Simulation summary

harmonic transition-state theory on RPBE//rev-vdW-DF2 gives the decomposition of HI* to H* and I* on Si-terminated ZrSi2(021) (c < a < b) (remark: the saddle is mainly another motion than the bond's breaking) a log10 of the forward rate constant in s⁻¹ at 200 °C of 11.0, a log10 of the forward rate constant in s⁻¹ at 300 °C of 11.3, a log10 of the forward rate constant in s⁻¹ at 400 °C of 11.6, a log10 of the reverse rate constant in s⁻¹ at 300 °C, per site at unit coverages of -4.0 and a log10 of the reactive sticking coefficient at 300 °C of -4.1.
harmonic transition-state theory on RPBE//rev-vdW-DF2 gives TaF5* dissociation to TaF4* + F* over Si-precovered, Si-terminated TaSi2(10-12) (15.7 adatoms/nm²) (A = 1.53 nm²) (remark: the surface itself rearranges; the layer rearranges into a lower form than its reference; an adsorbed state may be short-lived; the layer has a lower arrangement that the search missed; the layer is metastable) a log10 of the forward rate constant in s⁻¹ at 200 °C of 10.3, a log10 of the forward rate constant in s⁻¹ at 300 °C of 10.7 and a log10 of the forward rate constant in s⁻¹ at 400 °C of 10.9.
harmonic transition-state theory on rev-vdW-DF2 predicts that NH2NH* dissociation into NH2* and NH* on Pt(111) (remark: this method missed its lab check on barriers) has a log10 of the forward rate constant in s⁻¹ at 200 °C of 5.2, a log10 of the forward rate constant in s⁻¹ at 300 °C of 6.8, a log10 of the forward rate constant in s⁻¹ at 400 °C of 8.0 and a log10 of the reverse rate constant in s⁻¹ at 300 °C, per site at unit coverages of -0.6.
harmonic transition-state theory on r2SCAN+rVV10//rev-vdW-DF2 gives Si3H8* → SiH3SiH2SiH2* + H* on Cl-precovered Co/Si-terminated CoSi(100) (8.5 Cl/nm²) (A = 1.17 nm²) (remark: the same calculation in rev-vdW-DF2 missed its lab check on clean surfaces' barriers; the surface itself rearranges; it may split as it lands; the layer rearranges into a higher form than its reference, and a lower one may exist; the slab's lower magnetic state isn't used) a log10 of the forward rate constant in s⁻¹ at 200 °C of 2.4, a log10 of the forward rate constant in s⁻¹ at 300 °C of 4.0 and a log10 of the forward rate constant in s⁻¹ at 400 °C of 5.1.
harmonic transition-state theory on rev-vdW-DF2 predicts that the reaction CHCCHCHCHCC* + O* → CCCHCHCHCC* + OH* on Rh(100) (remark: this method missed its lab check on barriers) has a log₁₀(k_1/s⁻¹), forward step, per site with θ = 1 for each adsorbed reactant, T = 200 °C of 0.0, a log₁₀(k_1/s⁻¹), forward step, per site with θ = 1 for each adsorbed reactant, T = 300 °C of 2.2, a log₁₀(k_1/s⁻¹), forward step, per site with θ = 1 for each adsorbed reactant, T = 400 °C of 3.8 and a log10 of the reverse rate constant in s⁻¹ at 300 °C, per site at unit coverages of 4.5.
harmonic transition-state theory on r2SCAN+rVV10//rev-vdW-DF2 gives MoI4* + SiI3* -> MoI3* + SiI4* on Si-terminated Mo5Si3 (110) (remark: the same calculation in rev-vdW-DF2 missed its lab check on barriers; close to its periodic image, so may depend on the cell's size; the saddle is only one stage's, and another may be higher; a much lower path may exist; DFT didn't follow the whole path) a log₁₀(k_1/s⁻¹), forward step, per site with θ = 1 for each adsorbed reactant, T = 200 °C of -11.1, a log₁₀(k_1/s⁻¹), forward step, per site with θ = 1 for each adsorbed reactant, T = 300 °C of -6.9 and a log₁₀(k_1/s⁻¹), forward step, per site with θ = 1 for each adsorbed reactant, T = 400 °C of -3.9.
harmonic transition-state theory on rev-vdW-DF2 gives the reaction SiHCl3* → SiCl3* + H* on Ni/Si-terminated NiSi(111) precovered with 1.9 acac per nm² (1.54 nm² cell, acac: acetylacetonate) (remark: this method missed its lab check on clean surfaces' barriers; may be too fast, as any rise to the separated fragments isn't counted) a log10 of the forward rate constant in s⁻¹ at 200 °C of 7.5, a log10 of the forward rate constant in s⁻¹ at 300 °C of 8.2, a log10 of the forward rate constant in s⁻¹ at 400 °C of 8.8 and a log10 of the probability of reaction per impinging gas molecule at 300 °C, provided the layer does not block it of -3.9.
harmonic transition-state theory on rev-vdW-DF2 gives the NH3* + F* -> NH2* + HF* step on the Al-terminated NiAl(100) slab (remark: this method missed its lab check on barriers; a lower minimum lies just before the saddle; a reactant or product has no intact minimum) a log₁₀(k_1/s⁻¹), forward step, per site with θ = 1 for each adsorbed reactant, T = 200 °C of -6.3, a log₁₀(k_1/s⁻¹), forward step, per site with θ = 1 for each adsorbed reactant, T = 300 °C of -3.2 and a log₁₀(k_1/s⁻¹), forward step, per site with θ = 1 for each adsorbed reactant, T = 400 °C of -0.9.
harmonic transition-state theory on rev-vdW-DF2 predicts that the reaction Si2H6* → SiH3SiH2* + H* on Si-terminated tetragonal MoSi2(112) precovered with 1.8 C6H6 per nm² (1.65 nm² cell) (remark: this method missed its lab check on clean surfaces' barriers; DFT didn't follow the whole path) has a log10 of the forward rate constant in s⁻¹ at 200 °C of 8.3, a log10 of the forward rate constant in s⁻¹ at 300 °C of 8.8, a log10 of the forward rate constant in s⁻¹ at 400 °C of 9.2 and a log10 of the probability of reaction per impinging gas molecule at 300 °C, provided the layer does not block it of -2.1.
harmonic transition-state theory on rev-vdW-DF2 gives the reaction Ti(N(CH3)2)2Cl2* → Ti(CH3NCH2)(N(CH3)2)Cl2* + H* on Al-terminated γ-TiAl(110) precovered with 5.8 C2H5 per nm² (A = 1.37 nm²) (remark: this method missed its lab check on clean surfaces' barriers; the surface itself rearranges; may include a further rebuilding of the surface; may be too fast, as any rise to the separated fragments isn't counted) a log10 of the forward rate constant in s⁻¹ at 200 °C of -7.9, a log10 of the forward rate constant in s⁻¹ at 300 °C of -4.4, a log10 of the forward rate constant in s⁻¹ at 400 °C of -1.9 and a log10 of the probability of reaction per impinging gas molecule at 300 °C, provided the layer does not block it of -17.5.
harmonic transition-state theory on r2SCAN+rVV10//rev-vdW-DF2 gives the reaction SiCl4* → SiCl3* + Cl* on Ni-terminated δ-Ni2Si(100) (axes b < a < c) precovered with 7.6 O per nm² (1.05 nm² cell) (remark: the same calculation in rev-vdW-DF2 missed its lab check on clean surfaces' barriers; the surface itself rearranges; the layer rearranges into a lower form than its reference; the layer has a lower arrangement that the search missed; counts from the reactant's rearranged layer; may include a further rebuilding of the surface) a log10 of the forward rate constant in s⁻¹ at 200 °C of 4.3, a log10 of the forward rate constant in s⁻¹ at 300 °C of 5.6 and a log10 of the forward rate constant in s⁻¹ at 400 °C of 6.6.
harmonic transition-state theory on RPBE//rev-vdW-DF2 predicts that Ta(CH3O)3(NH)* + CH3O* formation from Ta(CH3O)4(NH)* on the (10-11) plane of ε-TaN with a terminating N layer (remark: the barrier may be too low, as DFT didn't follow the whole path) has a log10 of the forward rate constant in s⁻¹ at 200 °C of 13.0, a log10 of the forward rate constant in s⁻¹ at 300 °C of 13.1, a log10 of the forward rate constant in s⁻¹ at 400 °C of 13.1 and a log10 of the reverse rate constant in s⁻¹ at 300 °C, per site at unit coverages of 1.2.
harmonic transition-state theory on rev-vdW-DF2 predicts that the reaction Cu(hfac)(cod)* → Cu(hfac)* + cod* on Al-terminated θ-CuAl2(001) precovered with 3.8 C2H5 per nm² (1.83 nm² cell, cod: 1,5-cyclooctadiene, hfac: hexafluoroacetylacetonate) (remark: this method missed its lab check on clean surfaces' barriers; the layer rearranges into a higher form than its reference, and a lower one may exist; an adsorbed state may be short-lived; it may split as it lands; the surface itself rearranges; may be too fast, as any rise to the separated fragments isn't counted; further bonds break past the saddle) has a log10 of the forward rate constant in s⁻¹ at 200 °C of 8.5, a log10 of the forward rate constant in s⁻¹ at 300 °C of 9.4 and a log10 of the forward rate constant in s⁻¹ at 400 °C of 10.1.
harmonic transition-state theory on r2SCAN+rVV10//rev-vdW-DF2 gives the reaction Zn(C2H5)2Cl* → Zn(C2H5)Cl* + C2H5* on W(110) (remark: the same calculation in rev-vdW-DF2 missed its lab check on barriers; a bond is so stretched that an adsorbate may be little more than its pieces; the path may not begin at the reactant's pose; a reactant or product has no intact minimum; further bonds break past the saddle) a log10 of the forward rate constant in s⁻¹ at 200 °C of 12.1, a log10 of the forward rate constant in s⁻¹ at 300 °C of 12.1 and a log10 of the forward rate constant in s⁻¹ at 400 °C of 12.1.
harmonic transition-state theory on r2SCAN+rVV10//rev-vdW-DF2 predicts that the reaction HfCp(NH)Cl* → Hf(NH)Cl* + (Cp)* on Hf/N-terminated HfN(100) (remark: the same calculation in rev-vdW-DF2 missed its lab check on barriers; the barrier may be too low, as DFT didn't follow the whole path; a much lower path may exist; DFT didn't follow the whole path) has a log10 of the forward rate constant in s⁻¹ at 200 °C of -1.9, a log10 of the forward rate constant in s⁻¹ at 300 °C of 0.8, a log10 of the forward rate constant in s⁻¹ at 400 °C of 2.6 and a log10 of the reverse rate constant in s⁻¹ at 300 °C, per site at unit coverages of 2.8.
harmonic transition-state theory on r2SCAN+rVV10//rev-vdW-DF2 predicts that the splitting of surface-bound AlH2(Me-amd) into AlH2 and Me-amd adsorbates on the (0001) face of cobalt (Me-amd: N,N'-dimethylacetamidinate) (remark: the same calculation in rev-vdW-DF2 missed its lab check on barriers; its magnetic state may differ from rev-vdW-DF2's; only an estimate, as no saddle converged; a reactant or product has no intact minimum; further bonds break past the saddle) has a log10 of the forward rate constant in s⁻¹ at 200 °C of -1.5, a log10 of the forward rate constant in s⁻¹ at 300 °C of 1.1, a log10 of the forward rate constant in s⁻¹ at 400 °C of 2.9 and a log10 of the reactive sticking coefficient at 300 °C of 0.0.
harmonic transition-state theory on r2SCAN+rVV10//rev-vdW-DF2 gives the reaction CN* → C* + N* on Si-terminated HfSi(210) (axes b < c < a) (remark: the same calculation in rev-vdW-DF2 missed its lab check on barriers; the surface itself rearranges) a log10 of the forward rate constant in s⁻¹ at 200 °C of 2.9, a log10 of the forward rate constant in s⁻¹ at 300 °C of 4.7, a log10 of the forward rate constant in s⁻¹ at 400 °C of 6.0 and a log10 of the reverse rate constant in s⁻¹ at 300 °C, per site at unit coverages of 2.9.
harmonic transition-state theory on RPBE//rev-vdW-DF2 predicts that the reaction HCOOH* → HCO* + OH* on Ru(10-15) precovered with 1.8 acac per nm² (1.69 nm² cell, acac: acetylacetonate) has a log10 of the forward rate constant in s⁻¹ at 200 °C of 9.1, a log10 of the forward rate constant in s⁻¹ at 300 °C of 9.9, a log10 of the forward rate constant in s⁻¹ at 400 °C of 10.4 and a log10 of the reverse rate constant in s⁻¹ at 300 °C, per site at unit coverages of -0.3.
harmonic transition-state theory on RPBE//rev-vdW-DF2 gives the reaction Cu(hfac)(cod)* → Cu(CF3C(O)CC(CF3)O)(cod)* + H* on Al/Cu-terminated η2-CuAl(001) (axes b < c < a) (cod: 1,5-cyclooctadiene, hfac: hexafluoroacetylacetonate) (remark: an adsorbed state has a lower form, perhaps behind a barrier; it probably has a faster way to split) a log10 of the forward rate constant in s⁻¹ at 200 °C of -14.1, a log10 of the forward rate constant in s⁻¹ at 300 °C of -9.3 and a log10 of the forward rate constant in s⁻¹ at 400 °C of -5.9.
harmonic transition-state theory on rev-vdW-DF2 predicts that the Si2H6* → SiH3SiH2* + H* reaction on PF3-precovered (3.1 PF3/nm²) RuSi(110) of CsCl type with Ru/Si termination (A = 0.97 nm²) (remark: this method missed its lab check on clean surfaces' barriers; an adsorbate has partly split; it may split as it lands) has a log10 of the forward rate constant in s⁻¹ at 200 °C of 4.9, a log10 of the forward rate constant in s⁻¹ at 300 °C of 6.3 and a log10 of the forward rate constant in s⁻¹ at 400 °C of 7.3.
harmonic transition-state theory on RPBE//rev-vdW-DF2 predicts that the reaction Ti(CH3)2Cp2* + H* → Ti(CH3)2(Cp)* + CpH* on Si/Ti-terminated Ti5Si3(0001) (remark: the program warned about an electronic state; a much lower path may exist; only an estimate, as no saddle converged) has a log₁₀(k_1/s⁻¹), forward step, per site with θ = 1 for each adsorbed reactant, T = 200 °C of -11.4, a log₁₀(k_1/s⁻¹), forward step, per site with θ = 1 for each adsorbed reactant, T = 300 °C of -7.2, a log₁₀(k_1/s⁻¹), forward step, per site with θ = 1 for each adsorbed reactant, T = 400 °C of -4.2 and a log10 of the reverse rate constant in s⁻¹ at 300 °C, per site at unit coverages of -8.0.
harmonic transition-state theory on optB88-vdW//rev-vdW-DF2 predicts that the reaction Si2Cl6* → 2 SiCl3* on Si-terminated NbSi2(10-12) precovered with 7.8 Cl per nm² (1.53 nm² cell) (remark: the same calculation in rev-vdW-DF2 missed its lab check on clean surfaces' barriers; the surface itself rearranges; the layer rearranges into a lower form than its reference; counts from the reactant's rearranged layer; the top may be too high, as its layer is in a higher form than the reactant's; only an estimate, as no saddle converged; may be too fast, as any rise to the separated fragments isn't counted) has a log10 of the forward rate constant in s⁻¹ at 200 °C of -29.2, a log10 of the forward rate constant in s⁻¹ at 300 °C of -21.6 and a log10 of the forward rate constant in s⁻¹ at 400 °C of -16.2.
harmonic transition-state theory on RPBE//rev-vdW-DF2 predicts that the decomposition of adsorbed MoP(PF3) to adsorbed MoP and PF3 over the Mo/N-terminated (001) surface of β-Mo2N (remark: an earlier saddle may be higher; further bonds break past the saddle) has a log10 of the forward rate constant in s⁻¹ at 200 °C of 6.5, a log10 of the forward rate constant in s⁻¹ at 300 °C of 7.6, a log10 of the forward rate constant in s⁻¹ at 400 °C of 8.4 and a log10 of the reverse rate constant in s⁻¹ at 300 °C, per site at unit coverages of 9.1.
harmonic transition-state theory on rev-vdW-DF2 gives the reaction SiH2Cl2* → SiHCl2* + H* on Si-terminated IrSi(011) (axes b < a < c) precovered with 2.5 CH2CHCH2 per nm² (A = 1.57 nm²) (remark: this method missed its lab check on clean surfaces' barriers) a log10 of the forward rate constant in s⁻¹ at 200 °C of 4.8, a log10 of the forward rate constant in s⁻¹ at 300 °C of 6.0, a log10 of the forward rate constant in s⁻¹ at 400 °C of 6.9, a log10 of the reverse rate constant in s⁻¹ at 300 °C, per site at unit coverages of -5.3 and a log10 of the probability of reaction per impinging gas molecule at 300 °C, provided the layer does not block it of -6.8.
harmonic transition-state theory on rev-vdW-DF2 predicts that the reaction Mo(acac)3* → Mo(acac)2* + acac* on Mo(110) precovered with 11.4 Si per nm² (1.75 nm² cell, acac: acetylacetonate) (remark: this method missed its lab check on clean surfaces' barriers; the barrier may be far too high, as the path may not begin at the reactant's lowest pose; the path may rise further; only an estimate, as no saddle converged; may be too fast, as any rise to the separated fragments isn't counted) has a log10 of the forward rate constant in s⁻¹ at 200 °C of 0.2, a log10 of the forward rate constant in s⁻¹ at 300 °C of 2.5, a log10 of the forward rate constant in s⁻¹ at 400 °C of 4.2 and a log10 of the reactive sticking coefficient at 300 °C of -5.1.
harmonic transition-state theory on rev-vdW-DF2 gives dissociation of adsorbed Al(N(CH3)2)Br into adsorbed AlBr and adsorbed N(CH3)2 on Al-terminated D023-ZrAl3(110) (remark: this method missed its lab check on barriers) a log10 of the forward rate constant in s⁻¹ at 200 °C of 4.0, a log10 of the forward rate constant in s⁻¹ at 300 °C of 5.7, a log10 of the forward rate constant in s⁻¹ at 400 °C of 6.9 and a log10 of the reverse rate constant in s⁻¹ at 300 °C, per site at unit coverages of 6.9.
harmonic transition-state theory on RPBE//rev-vdW-DF2 predicts that the reaction Ir(CH2CHCHCH2)(Cp)* → Ir(Cp)* + CH2CHCHCH2* on Ir(111) precovered with 1.9 (Cp) per nm² (A = 1.61 nm²) (remark: the layer has a lower arrangement that the search missed; DFT didn't follow the whole path; may be too fast, as any rise to the separated fragments isn't counted; the reactant is unbound in this method, so this means little) has a log10 of the forward rate constant in s⁻¹ at 200 °C of -7.3, a log10 of the forward rate constant in s⁻¹ at 300 °C of -3.6 and a log10 of the forward rate constant in s⁻¹ at 400 °C of -1.0.
harmonic transition-state theory on RPBE//rev-vdW-DF2 gives the reaction SiH3N(CH3)2* → SiH2N(CH3)2* + H* on Si-terminated MnP-type RhSi(011) (axes b < a < c) precovered with 3.8 PF3 per nm² (A = 1.58 nm²) (remark: the layer rearranges into a higher form than its reference, and a lower one may exist; an adsorbed state may be short-lived; it may split as it lands; may be too fast, as any rise to the separated fragments isn't counted; the reactant is unbound in this method, so this means little) a log10 of the forward rate constant in s⁻¹ at 200 °C of 12.9, a log10 of the forward rate constant in s⁻¹ at 300 °C of 12.9 and a log10 of the forward rate constant in s⁻¹ at 400 °C of 13.0.
harmonic transition-state theory on optB88-vdW//rev-vdW-DF2 gives H transfer to the surface (SiH4* → SiH3* + H*) on the Si-terminated (112) slab of tetragonal WSi2 with a preadsorbed Br layer of 6.4 atoms nm⁻² (A = 1.24 nm²) (remark: the same calculation in rev-vdW-DF2 missed its lab check on clean surfaces' barriers; the surface itself rearranges; the layer has a lower arrangement that the search missed) a log10 of the forward rate constant in s⁻¹ at 200 °C of 2.5, a log10 of the forward rate constant in s⁻¹ at 300 °C of 4.0 and a log10 of the forward rate constant in s⁻¹ at 400 °C of 5.0.
harmonic transition-state theory on rev-vdW-DF2 predicts that hydrogen transfer from CH3CHCH2* to the Sc/Si-terminated ScSi(010) surface (c < a < b axis convention) to give CH3CHCH* and H* (remark: this method missed its lab check on barriers) has a log10 of the forward rate constant in s⁻¹ at 200 °C of 6.2, a log10 of the forward rate constant in s⁻¹ at 300 °C of 7.5, a log10 of the forward rate constant in s⁻¹ at 400 °C of 8.5, a log10 of the reverse rate constant in s⁻¹ at 300 °C, per site at unit coverages of 5.9 and a log10 of the reactive sticking coefficient at 300 °C of -2.5.
harmonic transition-state theory on RPBE//rev-vdW-DF2 gives the dissociation of adsorbed RhF6 into adsorbed RhF5 and F on C2H5-precovered Al/Rh-terminated RhAl(110) (4.0 C2H5/nm²) (A = 1.01 nm²) (remark: the layer rearranges into a higher form than its reference, and a lower one may exist; an adsorbed state may be short-lived; it may split as it lands; may be too fast, as any rise to the separated fragments isn't counted) a log10 of the forward rate constant in s⁻¹ at 200 °C of 13.0, a log10 of the forward rate constant in s⁻¹ at 300 °C of 13.1 and a log10 of the forward rate constant in s⁻¹ at 400 °C of 13.1.
harmonic transition-state theory on r2SCAN+rVV10//rev-vdW-DF2 gives the reaction SiH3N(CH3)2* → N(CH3)2* + SiH3* on Si-terminated PtSi(011) (axes b < a < c) precovered with 15.8 Si per nm² (A = 1.58 nm²) (remark: the same calculation in rev-vdW-DF2 missed its lab check on clean surfaces' barriers; the surface itself rearranges; the search may have missed a lower arrangement of the layer; DFT didn't follow the whole path; may be too fast, as any rise to the separated fragments isn't counted) a log10 of the forward rate constant in s⁻¹ at 200 °C of 9.7, a log10 of the forward rate constant in s⁻¹ at 300 °C of 10.1, a log10 of the forward rate constant in s⁻¹ at 400 °C of 10.4 and a log10 of the reactive sticking coefficient at 300 °C of 0.0.